| compound | symmetry | system | functional | remark | result |
|---|---|---|---|---|---|
| BaB2S4 | P21/c | - | r²SCAN | - | rms displacement at 298 K (S, a) 0.101 Å; rms displacement at 298 K (S, b) 0.095 Å; rms displacement at 298 K (S, c) 0.093 Å |
| CuNiRhF6 | P42nm, No. 102 | - | PBEsol+U | without LO-TO splitting | highest zone-center phonon frequency 550 cm-1 |
| BaLa2Sc2O7 | P42/mnm, No. 136 | 600 K | r²SCAN | - | lattice thermal conductivity within one 100 nm grain (a) 1.9 W/(m K); lattice thermal conductivity within one 100 nm grain (b) 1.9 W/(m K); lattice thermal conductivity within one 100 nm grain (c) 1.8 W/(m K) |
| Mg2B24C | P-4n2, No. 118 | 300 K | r²SCAN | - | median free path (heat carriers) 38 nm; median speed (heat carriers) 6.4 km/s; median lifetime (heat carriers) 6.5 ps |